compound	space group	system	theory	remark	result
Ta2AlC(11-20) surface	R3m, no. 160	d_slab = 4.6 Å	r²SCAN+D3(BJ)-ATM+SOC	-	vacuum work function 3.87 eV
Nb4WSe10	Cm	-	r²SCAN+rVV10	-	density of states N(E) averaged over approximately EF ± 0.4 eV 0.589 states/eV per atom
RhCo8(1 0 0) surface	I4/mmm, no. 139	d_slab = 11.2 Å	PBEsol	-	density of states N(E) averaged over approximately EF ± 0.2 eV 1.238 states/eV per atom; degree of spin polarisation around EF -58.80 %; largest single-site spin moment (m_max) 1.901 μB
CoTe	P4/nmm	sheet, 2 layers	r2SCAN	-	density of states N(E) averaged over approximately EF ± 0.2 eV 0.938 states/eV per atom
NiCu3	C2/m, no. 12	-	HSE06	-	density of states N(E) averaged over approximately EF ± 0.4 eV 0.236 states/eV per atom
CuAlSe2	P42/m	Zn substituting for Cu, 1 in 8	PBEsol	doubtful: the cell's symmetry or starting geometry may have kept it from a lower structure	substitutional energy 0.96 eV
MgZn5S3Te3	P3m1, no. 156	neutral S vacancy (site 1 of 3), 36-atom simulation cell, with respect to the elemental phases	PBEsol	-	ΔEf 3.46 eV
YRhH6	R-3m, no. 166	La at the Y position, 1/8 substitution	PBEsol	-	calculated largest gap near EF 0.987 eV; calculated HOMO-LUMO energy gap ΔEHL 0.987 eV
InGa5Sb6	P-4m2	Cd substituting for Ga (site 3 of 3), 1 in 10	HSE06	doubtful: it includes the strain energy of another functional's geometry	substitutional energy 0.87 eV
Zr5Te4	I4/m	-	LDA	-	density of states N(E) averaged over approximately EF ± 0.4 eV 0.692 states/eV per atom
InGaTe3	P1	neutral In vacancy, 30-atom cell, from the pure elements	PET-MAD-S 1.6+D3(BJ) (machine-learned potential)	-	ΔEf 2.00 eV
Cu2ZnGeS2Se2	Pmn2_1, no. 31	-	WC	-	volume per atom 20.3 Å³/atom